Calculated properties

At the PBEsol level, the (11-20) surface of Ni2PdPt in R-3m (film 5.3 angstroms in thickness) shows an E_surf of 2.27 J/m2.
At the HSE06 level, the (001) surface of Al2Zn2Au5 in C2/m (film 10.4 angstroms in thickness) (remark: doubtful: it includes the strain energy of another functional's geometry) shows an E_surf of 0.65 J/m2.
According to r2SCAN, the (001) surface of HfGe in Fm-3m (film 10.7 angstroms in thickness) has an E_surf of 1.00 J/m2.
According to PET-MAD-S 1.6 (machine-learned potential), the (100) surface of PbCs2Cl2At2 in I4/mmm (film 5.7 angstroms in thickness) has an E_surf of 0.13 J/m2.
At the vdW-DF2 level, the (100) surface of GaAl2PSb2 in Imm2 (4.2 Å film) (remark: doubtful: it includes the strain energy of another functional's geometry) shows an E_surf of 0.43 J/m2.
At the HSE06 level, the (110) surface of Al2RhTa in P4/mmm (film 4.1 angstroms in thickness) (remark: doubtful: it includes the strain energy of another functional's geometry) shows an E_surf of 2.00 J/m2.
At the MACE-MPA-0 (machine-learned potential) level, the (100) surface of Ga2ZnTi5 in I4/mmm (film 9.9 angstroms in thickness) shows an E_surf of 1.62 J/m2.
According to HSE06, the (010) surface of TiAl5 in C2/m (17.1 Å film) (remark: doubtful: it includes the strain energy of another functional's geometry) has an E_surf of 0.84 J/m2.
At the r2SCAN+D4 level, the (110) surface of CaSr4O5 in I4/m (film 5.6 angstroms in thickness) shows an E_surf of 1.11 J/m2.
According to r2SCAN, the (11-20) surface of SnGe4Se2Te3 in R3m (film 6.2 angstroms in thickness) (remark: doubtful: the cell's symmetry or starting geometry may have kept it from a lower structure) has an E_surf of 0.32 J/m2.
According to HSE06, the (110) surface of PdNbTi2 in P4/mmm (film 11.2 angstroms in thickness) (remark: doubtful: it includes the strain energy of another functional's geometry) has an E_surf of 2.16 J/m2.
According to HISS, the (110) surface of CuPt4Co3 in P4/mmm (film 3.8 angstroms in thickness) (remark: doubtful: it includes the strain energy of another functional's geometry) has an E_surf of 1.95 J/m2.